Calculated properties

- (10-10) Sn<sub>6</sub>CuAu<sub>5</sub> surface (P-3m1), 3.7 Å thick film: vdW-DF-C09 work function 4.33 eV